Relaxed structures from a DFT study of a P vacancy near the interface of Al2O3 on In-terminated InP(001)

They can include metastable forms and reference structures, such as a clean host or a free molecule. Learned potentials proposed many of the starting structures, and made any amorphous part.

A periodic cell (Al58H2In56O98P47, charge +2, net moment 1 μB), relaxed in r2SCAN:
261
Lattice="11.8136 0 0 0 11.8136 0 0.3338 0.4991 31.6408" pbc="T T T"
In 6.448 5.605 0.048
In 11.724 6.288 0.033
In 0.409 0.061 0.112
O 7.469 10.499 0.059
In 2.596 3.21 0.252
In 5.823 11.689 0.433
In 8.79 8.995 0.595
In 2.872 9.024 0.989
P 4.419 4.681 1.484
P 7.314 1.642 1.568
P 10.478 10.587 1.645
P 7.358 7.297 1.8
P 1.378 1.682 1.856
P 1.322 7.322 1.871
P 4.434 10.53 2.143
In 8.903 0.173 3.058
In 5.833 3.211 3.051
In 3.071 5.987 3.229
In 11.748 9.079 3.24
In 2.873 0.295 3.42
In 11.75 3.133 3.382
In 8.9 6.016 3.378
In 5.989 8.876 3.355
P 7.473 10.51 4.634
P 10.232 1.625 4.714
P 4.51 1.732 4.696
P 7.342 4.518 4.69
P 1.529 4.594 4.719
P 10.374 7.556 4.747
P 4.399 7.515 4.769
P 1.448 10.487 4.751
In 5.965 0.164 6.142
In 11.785 0.175 6.206
In 3.003 3.125 6.234
In 8.817 3.103 6.238
In 5.926 6.053 6.215
In 11.875 6.087 6.22
In 2.952 9.045 6.24
In 8.882 9.062 6.211
P 1.488 1.648 7.649
P 10.35 4.601 7.638
P 7.401 7.567 7.649
P 4.468 10.535 7.641
P 7.379 1.619 7.702
P 4.456 4.606 7.702
P 1.5 7.567 7.707
P 10.346 10.516 7.697
In 2.982 0.187 9.146
In 11.834 3.138 9.146
In 8.901 6.103 9.136
In 5.928 9.051 9.147
In 8.885 0.18 9.192
In 5.933 3.132 9.184
In 2.99 6.095 9.178
In 11.83 9.047 9.18
P 4.442 1.668 10.632
P 10.381 1.66 10.636
P 1.481 4.637 10.618
P 7.427 4.638 10.613
P 4.48 7.559 10.632
P 10.367 7.558 10.639
P 1.491 10.541 10.623
P 7.406 10.509 10.636
In 5.966 0.225 12.103
In 2.967 3.173 12.087
In 8.923 3.182 12.091
In 5.98 6.11 12.139
In 2.957 9.028 12.062
In 8.889 9.035 12.114
In 11.847 6.1 12.152
In 11.846 12.004 12.156
P 4.453 10.508 13.47
P 1.486 1.747 13.582
P 7.449 1.734 13.555
P 4.47 4.621 13.566
P 10.386 4.611 13.63
P 1.504 7.606 13.613
P 7.482 7.551 13.641
P 10.332 10.515 13.603
In 3.027 12.036 14.901
In 3.004 6.097 15.037
In 5.988 9.149 14.968
In 8.913 0.273 15.06
In 5.936 3.152 15.064
In 11.76 9.007 15.113
In 11.836 3.164 15.175
In 8.944 6.045 15.171
P 4.629 1.449 16.444
P 4.603 7.569 16.435
P 1.404 10.72 16.359
P 7.28 10.749 16.466
P 7.416 4.554 16.637
P 1.566 4.678 16.577
P 10.4 1.622 16.656
P 10.48 7.43 16.736
In 2.968 9.109 17.445
In 8.82 9.112 17.554
In 3.05 2.924 17.652
In 6.327 6.434 17.952
In 0.343 0.42 18.174
In 8.838 2.975 18.159
In 0.463 6.156 18.418
O 1.482 7.942 18.358
In 6.036 0.345 18.452
O 7.288 8.11 18.613
O 1.5 2.031 18.785
O 7.76 1.401 19.155
O 4.439 3.312 19.151
H 9.618 4.042 19.277
O 2.639 10.161 19.294
O 8.599 10.243 19.373
O 3.383 5.998 19.649
Al 1.277 8.994 19.736
O 4.302 0.688 19.766
O 5.602 10.248 19.806
O 0.686 4.619 19.901
Al 7.11 9.305 19.919
Al 4.595 4.823 19.979
O 6.076 5.821 19.965
O 11.379 9.356 19.98
O 11.522 11.798 20.104
Al 1.102 2.937 20.231
Al 10.072 10.677 20.322
Al 3.942 10.85 20.306
O 11.723 6.986 20.647
Al 4.353 2.238 20.741
Al 7.937 1.432 20.961
O 11.396 2.487 21.021
O 6.226 2.182 21.144
Al 3.074 6.824 21.111
O 2.257 8.345 21.084
O 2.577 2.954 21.221
O 9.504 0.48 21.343
Al 0.434 5.526 21.382
O 7.139 8.26 21.404
Al 6.188 6.73 21.518
Al 10.938 8.371 21.503
O 4.743 4.035 21.579
O 9.552 9.604 21.65
O 8.506 3.084 21.698
Al 11.355 0.808 21.771
O 3.157 10.68 21.979
Al 10.233 3.284 22.13
Al 6.673 3.698 22.114
O 2.103 5.675 22.126
O 4.525 6.939 22.125
O 7.283 11.983 22.178
O 4.239 1.21 22.368
O 10.907 4.916 22.386
O 1.207 0.93 22.557
Al 3.055 4.094 22.576
O 6.913 5.468 22.552
O 9.82 7.422 22.641
Al 2.151 9.282 22.597
Al 8.438 8.612 22.7
O 0.331 9.102 22.666
Al 5.921 1.114 22.81
Al 8.929 11.544 23.02
Al 2.822 12.156 23.012
O 10.82 11.523 23.234
O 10.922 2.369 23.487
O 6.488 2.718 23.584
Al 10.239 6.048 23.62
O 1.586 3.753 23.755
O 4.132 4.789 23.849
O 2.883 8.149 23.777
Al 0.977 2.08 23.941
Al 3.8 6.6 23.913
O 8.513 10.02 23.898
Al 11.771 10.274 23.957
O 7.571 7.746 24.072
O 8.778 1.118 24.219
Al 7.252 6.033 24.228
O 1.785 10.385 24.228
O 8.936 5.22 24.457
O 6.075 0.494 24.611
O 2.742 1.274 24.56
O 11.708 6.412 24.565
Al 7.275 1.777 24.82
Al 1.153 5.136 24.832
O 5.275 6.84 24.881
Al 10.247 1.667 25.116
Al 2.408 9.024 25.236
Al 8.162 9 25.322
O 12.027 1.472 25.421
Al 5.012 4.704 25.376
O 6.771 4.81 25.429
O 2.589 5.983 25.353
O 10.992 9.601 25.387
O 6.345 9.638 25.65
O 9.449 7.635 25.766
Al 11.384 7.813 25.847
Al 8.475 4.143 25.887
O 10.153 3.33 26.024
Al 5.421 8.194 26.029
Al 3.646 1.518 26.058
O 4.545 3.106 26.136
Al 6.003 11.316 26.066
O 7.767 2.516 26.306
O 3.752 8.796 26.349
O 1.009 4.347 26.447
O 1.259 8.38 26.385
O 9.698 0.484 26.588
O 4.514 11.933 26.785
Al 10.29 10.519 26.857
Al 0.764 1.014 26.98
O 4.482 5.468 27.022
O 8.613 9.732 26.954
Al 2.62 5.163 27.073
O 11.142 6.54 27.148
Al 11.414 3.603 27.234
Al 9.392 6.631 27.192
O 12.086 11.207 27.198
O 2.362 1.567 27.326
O 6.571 7.578 27.32
O 8.641 5.069 27.423
O 6.863 12.096 27.458
Al 8.345 1.279 27.638
Al 2.658 8.167 27.751
Al 4.756 3.785 27.879
O 11.517 1.996 28.049
O 2.018 6.493 28.078
Al 5.517 6.453 28.313
Al 7.835 8.787 28.311
O 10.899 9.376 28.325
O 3.022 3.923 28.371
Al 5.302 0.564 28.538
Al 0.362 6.152 28.473
O 4.827 2.241 28.639
O 6.093 4.757 28.65
O 4.231 7.751 28.6
O 8.955 7.405 28.673
Al 0.488 10.325 28.677
O 11.621 4.483 28.816
O 2.095 9.593 28.837
O 8.304 2.744 28.878
Al 7.796 4.434 28.863
Al 2.993 2.094 28.969
O 6.501 9.751 29.048
O 9.068 12.187 29.173
Al 10.7 1.045 29.34
O 3.628 12.096 29.375
Al 10.197 8.309 29.643
O 11.777 7.276 29.692
Al 5.297 8.643 29.708
O 11.847 11.618 29.848
O 8.82 9.522 29.869
Al 7.766 11.015 29.904
O 6.137 7.113 30.01
Al 3.041 10.611 29.992
O 6.356 12.209 30.006
O 1.638 2.293 30.18
Al 0.332 3.495 30.215
O 10.754 2.353 30.626
O 8.082 4.79 30.605
O 4.24 9.529 30.746
H 4.127 2.996 30.831
In 8.653 2.745 30.987
O 0.938 4.744 31.352
O 10.31 7.972 31.447
O 2.099 10.845 31.452

A periodic cell (Al58H2In56O98P47, charge +3), relaxed in r2SCAN:
261
Lattice="11.8136 0 0 0 11.8136 0 0.3338 0.4991 31.6408" pbc="T T T"
In 6.424 5.569 0.023
In 0.406 0.045 0.081
O 7.489 10.535 0.053
In 2.597 3.226 0.198
In 5.824 11.701 0.412
In 8.805 9.008 0.547
In 2.865 9.004 0.964
P 4.415 4.671 1.478
P 7.316 1.648 1.559
P 10.485 10.59 1.626
P 7.27 7.375 1.735
P 1.495 1.607 1.813
P 1.32 7.307 1.875
P 4.433 10.517 2.101
In 8.891 0.157 3.029
In 5.819 3.195 3.035
In 3.096 5.991 3.22
In 11.756 9.095 3.22
In 2.94 0.237 3.444
In 5.95 8.928 3.367
In 0.256 2.797 3.603
In 8.56 6.339 3.589
P 7.481 10.517 4.641
P 10.219 1.597 4.723
P 4.527 1.73 4.712
P 7.319 4.501 4.704
P 1.554 4.603 4.734
P 10.386 7.571 4.749
P 4.399 7.515 4.778
P 1.45 10.476 4.758
In 11.787 0.143 6.245
In 5.979 0.166 6.166
In 11.856 6.065 6.249
In 8.884 9.082 6.242
In 3.03 3.12 6.269
In 8.845 3.123 6.265
In 5.9 6.05 6.257
In 2.951 9.039 6.259
P 4.471 10.533 7.644
P 1.491 1.643 7.654
P 7.396 1.629 7.703
P 4.455 4.601 7.737
P 10.354 4.6 7.672
P 1.493 7.557 7.706
P 7.402 7.567 7.654
P 10.346 10.51 7.729
In 2.988 0.181 9.162
In 8.884 0.188 9.218
In 5.947 3.126 9.21
In 11.847 3.125 9.175
In 2.979 6.097 9.204
In 8.894 6.112 9.165
In 11.837 9.034 9.207
In 5.927 9.052 9.163
P 4.446 1.665 10.638
P 1.481 4.634 10.633
P 7.429 4.638 10.628
P 4.48 7.559 10.638
P 1.495 10.539 10.629
P 7.405 10.509 10.642
P 10.385 1.659 10.651
P 10.368 7.555 10.655
In 5.967 0.223 12.12
In 2.972 3.171 12.103
In 8.927 3.183 12.111
In 2.959 9.028 12.077
In 8.889 9.038 12.131
In 5.978 6.112 12.155
In 11.846 6.096 12.174
In 11.85 11.998 12.174
P 4.454 10.507 13.476
P 1.488 1.746 13.586
P 7.449 1.733 13.56
P 4.47 4.621 13.573
P 10.387 4.609 13.642
P 1.504 7.606 13.619
P 7.481 7.551 13.646
P 10.333 10.515 13.611
In 3.029 12.036 14.908
In 3.003 6.097 15.046
In 5.988 9.149 14.978
In 8.914 0.274 15.071
In 5.937 3.152 15.074
In 11.76 9.005 15.123
In 11.837 3.161 15.188
In 8.943 6.046 15.181
P 4.63 1.448 16.445
P 4.603 7.568 16.437
P 1.406 10.719 16.357
P 7.28 10.75 16.469
P 7.417 4.553 16.639
P 1.565 4.678 16.579
P 10.402 1.619 16.662
P 10.479 7.431 16.739
In 2.97 9.109 17.448
In 8.82 9.113 17.557
In 3.049 2.923 17.651
In 6.328 6.434 17.952
In 0.349 0.415 18.176
In 8.84 2.975 18.164
In 0.462 6.158 18.421
O 1.478 7.945 18.352
In 6.034 0.346 18.456
O 7.284 8.112 18.61
O 1.498 2.032 18.781
O 4.439 3.314 19.146
O 7.759 1.402 19.152
H 9.62 4.049 19.275
O 2.631 10.165 19.29
O 8.592 10.246 19.372
O 3.379 6 19.642
Al 1.27 8.995 19.731
O 4.296 0.691 19.761
O 5.596 10.252 19.8
O 0.684 4.62 19.898
Al 7.104 9.308 19.916
Al 4.592 4.826 19.974
O 6.074 5.822 19.962
O 11.37 9.355 19.971
O 11.521 11.795 20.103
Al 1.099 2.938 20.227
Al 10.068 10.679 20.318
Al 3.936 10.853 20.302
O 11.722 6.988 20.642
Al 4.349 2.24 20.735
Al 7.935 1.434 20.958
O 11.393 2.488 21.016
O 6.222 2.182 21.139
Al 3.072 6.827 21.105
O 2.254 8.347 21.077
O 2.574 2.956 21.216
O 9.502 0.483 21.34
Al 0.433 5.528 21.378
O 7.135 8.263 21.4
Al 6.186 6.733 21.514
Al 10.933 8.372 21.496
O 4.741 4.037 21.574
O 9.55 9.609 21.649
O 8.502 3.086 21.693
Al 11.352 0.809 21.765
O 3.153 10.682 21.975
Al 10.23 3.287 22.121
Al 6.67 3.701 22.106
O 2.102 5.678 22.123
O 4.522 6.941 22.12
O 7.281 11.986 22.177
O 4.234 1.214 22.364
O 10.906 4.917 22.38
O 6.911 5.47 22.547
O 1.203 0.932 22.553
Al 3.054 4.096 22.568
O 9.816 7.424 22.636
Al 2.148 9.283 22.59
Al 8.434 8.615 22.694
O 0.327 9.105 22.658
Al 5.916 1.118 22.801
Al 8.926 11.546 23.015
Al 2.818 12.158 23.004
O 10.817 11.53 23.237
O 10.917 2.376 23.483
O 6.482 2.724 23.579
Al 10.237 6.048 23.61
O 1.584 3.756 23.751
O 4.129 4.789 23.844
O 2.879 8.149 23.771
Al 0.973 2.085 23.932
Al 3.799 6.601 23.901
O 8.51 10.023 23.895
Al 11.768 10.277 23.947
O 7.566 7.748 24.068
O 8.774 1.118 24.22
Al 7.253 6.034 24.221
O 1.78 10.385 24.225
O 8.936 5.224 24.456
O 6.067 0.501 24.608
O 2.738 1.272 24.556
O 11.705 6.415 24.559
Al 7.27 1.782 24.811
Al 1.152 5.141 24.823
O 5.271 6.837 24.877
Al 10.246 1.672 25.104
Al 2.403 9.024 25.228
Al 8.159 9.003 25.313
O 12.024 1.487 25.418
Al 5.013 4.706 25.366
O 6.77 4.814 25.427
O 2.589 5.985 25.351
O 10.99 9.601 25.379
O 6.343 9.639 25.648
O 9.442 7.643 25.764
Al 11.379 7.815 25.835
Al 8.471 4.145 25.881
Al 3.648 1.518 26.046
O 10.145 3.329 26.026
Al 5.419 8.194 26.015
O 4.543 3.108 26.132
Al 6.001 11.318 26.057
O 7.759 2.517 26.301
O 3.751 8.794 26.342
O 1.006 4.354 26.444
O 1.256 8.379 26.382
O 9.702 0.488 26.59
Al 10.289 10.521 26.842
O 4.515 11.935 26.785
Al 0.769 1.015 26.966
O 4.482 5.466 27.019
O 8.609 9.738 26.951
Al 2.621 5.162 27.061
O 11.135 6.54 27.137
Al 11.414 3.602 27.224
Al 9.387 6.632 27.183
O 12.087 11.209 27.183
O 2.366 1.565 27.321
O 6.567 7.583 27.317
O 8.636 5.072 27.42
O 6.864 12.091 27.455
Al 8.342 1.28 27.622
Al 2.659 8.163 27.737
Al 4.755 3.785 27.871
O 11.533 2.001 28.049
O 2.024 6.489 28.075
Al 5.512 6.451 28.3
Al 7.828 8.782 28.289
O 10.894 9.379 28.314
O 3.019 3.921 28.369
Al 0.365 6.15 28.448
Al 5.3 0.566 28.524
O 4.828 2.243 28.639
O 4.231 7.751 28.596
O 6.089 4.758 28.654
O 8.952 7.411 28.667
Al 0.492 10.318 28.652
O 11.619 4.486 28.813
O 2.099 9.59 28.825
O 8.302 2.744 28.867
Al 7.792 4.434 28.854
Al 2.994 2.092 28.956
O 6.517 9.746 29.059
O 9.065 12.194 29.172
Al 10.702 1.038 29.318
O 3.627 12.099 29.375
Al 10.2 8.307 29.629
O 11.787 7.286 29.665
Al 5.301 8.639 29.7
O 11.851 11.613 29.829
O 8.838 9.528 29.891
Al 7.771 11.02 29.893
O 6.134 7.108 30.008
Al 3.042 10.606 29.976
O 6.353 12.209 29.995
O 1.651 2.298 30.196
Al 0.328 3.49 30.202
O 10.76 2.338 30.621
O 8.08 4.775 30.605
O 4.244 9.527 30.737
H 4.159 3.028 30.808
In 8.65 2.718 30.96
O 0.933 4.735 31.359
O 10.316 7.946 31.445
O 2.092 10.823 31.437
In 12.096 6.807 31.63

A periodic cell (Al58H2In56O98P47, charge +3), relaxed in r2SCAN:
261
Lattice="11.8136 0 0 0 11.8136 0 0.3338 0.4991 31.6408" pbc="T T T"
H 4.277 1.567 0.02
O 7.328 10.641 0.147
In 5.72 0.25 0.239
In 0.205 11.735 0.168
In 2.725 2.876 0.294
In 9.078 3.185 0.331
In 11.63 5.818 0.421
In 8.631 9.207 0.825
In 2.863 9.064 0.93
P 4.46 4.48 1.408
O 10.025 4.81 1.403
P 7.48 1.701 1.627
P 7.343 7.246 1.694
P 1.336 7.309 1.826
P 10.49 10.497 1.841
P 1.405 1.429 1.866
P 4.544 10.523 1.994
In 5.913 3.087 3.106
In 3.086 5.897 3.109
In 8.958 5.861 3.075
In 8.88 0.167 3.163
In 5.963 8.853 3.29
In 2.985 0.088 3.419
In 11.814 8.945 3.362
In 0.213 2.791 3.565
P 7.443 4.489 4.611
P 10.344 7.356 4.65
P 7.471 10.416 4.635
P 4.518 1.639 4.696
P 1.584 4.539 4.687
P 4.429 7.406 4.678
P 10.276 1.551 4.793
P 1.503 10.392 4.8
In 6 5.994 6.147
In 3.054 3.057 6.241
In 8.841 3.087 6.25
In 11.871 5.995 6.203
In 3.013 8.916 6.234
In 8.905 8.926 6.152
In 5.982 11.901 6.155
In 11.839 11.885 6.27
P 7.421 7.497 7.635
P 4.49 10.446 7.633
P 1.526 1.595 7.657
P 7.408 1.564 7.676
P 10.381 4.538 7.659
P 4.517 4.563 7.655
P 1.516 7.471 7.676
P 10.348 10.397 7.664
In 8.922 6.051 9.141
In 5.961 8.988 9.148
In 3.016 11.93 9.145
In 5.961 3.077 9.168
In 11.866 3.073 9.165
In 3.027 6.023 9.156
In 11.86 8.97 9.165
In 8.911 11.92 9.163
P 4.468 1.618 10.614
P 10.394 1.592 10.619
P 1.513 4.587 10.609
P 7.444 4.585 10.602
P 4.496 7.502 10.616
P 10.39 7.506 10.633
P 1.506 10.482 10.603
P 7.429 10.46 10.623
In 2.994 3.123 12.081
In 8.941 3.13 12.079
In 5.998 6.063 12.132
In 11.874 6.055 12.146
In 2.978 8.981 12.052
In 8.914 8.993 12.108
In 5.991 11.996 12.096
In 11.868 11.951 12.147
P 7.461 1.699 13.548
P 4.466 10.474 13.455
P 1.501 1.707 13.566
P 4.483 4.583 13.558
P 10.399 4.572 13.612
P 7.494 7.516 13.626
P 1.518 7.573 13.605
P 10.348 10.478 13.595
In 3.043 12.003 14.894
In 3.02 6.067 15.03
In 6.002 9.119 14.957
In 8.928 0.239 15.051
In 5.952 3.125 15.061
In 11.779 8.981 15.11
In 11.85 3.132 15.16
In 8.961 6.018 15.156
P 4.627 1.438 16.444
P 4.611 7.547 16.428
P 1.414 10.705 16.355
P 7.28 10.733 16.451
P 10.409 1.598 16.643
P 7.425 4.542 16.626
P 1.564 4.662 16.564
P 10.484 7.414 16.727
In 2.982 9.096 17.441
In 8.825 9.104 17.541
In 3.04 2.914 17.647
In 6.34 6.424 17.946
In 8.853 2.969 18.135
In 0.355 0.419 18.171
In 6.032 0.352 18.445
In 0.468 6.157 18.402
O 1.486 7.944 18.357
O 7.287 8.111 18.605
O 1.494 2.039 18.801
O 7.749 1.419 19.142
O 4.403 3.341 19.158
H 9.637 4.032 19.255
O 2.643 10.171 19.282
O 8.59 10.26 19.349
O 3.36 6.035 19.651
Al 1.274 9.014 19.72
O 4.293 0.714 19.764
O 5.596 10.27 19.795
O 0.677 4.642 19.904
Al 7.104 9.321 19.894
Al 4.564 4.854 19.982
O 6.053 5.839 19.967
O 11.382 9.378 19.961
O 11.508 11.82 20.101
Al 1.084 2.958 20.236
Al 10.063 10.689 20.302
Al 3.932 10.876 20.298
O 11.708 7.006 20.647
Al 4.332 2.272 20.734
Al 7.928 1.474 20.942
O 11.372 2.518 21.025
O 6.211 2.232 21.127
Al 3.054 6.863 21.109
O 2.236 8.382 21.09
O 2.545 2.989 21.249
O 9.488 0.503 21.334
Al 0.427 5.553 21.384
O 7.125 8.278 21.386
Al 6.164 6.76 21.512
Al 10.934 8.387 21.491
O 4.714 4.078 21.59
O 9.545 9.591 21.608
O 8.494 3.124 21.689
Al 11.331 0.832 21.757
O 3.13 10.721 21.976
Al 10.22 3.328 22.132
Al 6.656 3.741 22.098
O 2.091 5.718 22.138
O 4.505 6.993 22.13
O 7.269 12.038 22.162
O 4.225 1.252 22.348
O 10.914 4.954 22.411
O 6.9 5.505 22.549
O 1.169 0.971 22.56
Al 3.027 4.135 22.596
Al 2.117 9.326 22.598
O 9.832 7.449 22.684
Al 8.432 8.627 22.657
O 0.302 9.136 22.664
Al 5.909 1.173 22.781
Al 2.797 0.404 22.979
Al 8.899 11.618 23.019
O 10.784 11.56 23.239
O 10.902 2.425 23.498
O 6.463 2.778 23.574
Al 10.259 6.071 23.661
O 1.562 3.814 23.818
O 2.817 8.173 23.793
O 8.481 10.055 23.843
O 4.082 4.854 23.869
Al 3.759 6.65 23.887
Al 0.953 2.129 23.952
Al 11.732 10.304 23.951
O 7.553 7.767 24.054
O 8.752 1.184 24.226
Al 7.298 6.04 24.21
O 1.737 10.422 24.229
O 2.717 1.347 24.521
O 8.936 5.233 24.469
O 6.056 0.538 24.554
O 11.673 6.419 24.703
Al 7.24 1.842 24.817
O 5.177 6.877 24.92
Al 1.151 5.158 24.951
Al 10.235 1.756 25.114
Al 8.17 9.03 25.244
Al 2.345 9.075 25.24
Al 4.965 4.842 25.41
O 10.97 9.634 25.405
O 12.009 1.561 25.451
O 6.752 4.907 25.467
O 2.583 6.008 25.498
O 6.314 9.65 25.691
O 9.416 7.637 25.812
Al 8.457 4.192 25.934
Al 11.361 7.857 25.932
Al 3.612 1.607 26.009
Al 5.313 8.234 26.03
Al 5.947 11.36 25.983
O 4.539 3.184 26.143
O 10.143 3.401 26.058
O 7.725 2.568 26.318
O 1.236 8.405 26.415
O 3.691 8.918 26.351
O 9.718 0.554 26.547
O 0.959 4.431 26.58
O 4.481 12.015 26.72
Al 10.3 10.624 26.835
O 8.602 9.816 26.861
Al 0.696 1.152 27.04
O 4.485 5.52 27.132
Al 2.553 5.26 27.239
O 12.059 11.324 27.228
O 2.338 1.654 27.296
Al 11.329 3.742 27.341
Al 9.348 6.682 27.271
O 6.52 7.574 27.254
O 6.835 12.112 27.347
O 11.097 6.756 27.409
O 8.705 5.084 27.513
Al 8.351 1.231 27.585
Al 2.606 8.266 27.78
Al 4.804 3.811 27.88
Al 7.644 8.805 27.963
O 11.543 2.16 28.189
Al 5.556 6.417 28.324
O 1.914 6.618 28.296
O 10.887 9.485 28.324
O 3.067 3.968 28.43
Al 5.31 0.586 28.456
O 4.26 7.853 28.524
O 6.248 4.677 28.624
O 8.811 7.64 28.637
O 4.857 2.272 28.674
O 8.798 2.624 28.775
Al 12.065 6.325 28.788
Al 0.397 10.544 28.764
Al 3.044 2.087 28.893
Al 7.963 4.198 28.931
O 1.979 9.678 28.855
O 11.627 4.605 28.959
O 9.02 12.013 29.078
O 6.727 9.633 29.191
O 3.622 12.101 29.278
Al 10.347 1.395 29.404
Al 10.113 8.457 29.515
Al 5.32 8.64 29.714
Al 3.023 10.648 29.95
O 11.663 11.871 29.868
O 6.348 12.117 29.88
O 6.024 7.036 30.005
Al 7.818 10.996 30.008
Al 0.497 3.481 30.194
O 11.328 7.25 30.16
O 1.924 2.391 30.265
O 9.18 9.58 30.425
O 8.19 4.777 30.629
O 4.233 9.567 30.678
O 10.856 2.539 30.811
O 1.134 4.638 31.388
O 2.039 10.855 31.392
In 6.741 6.025 31.629
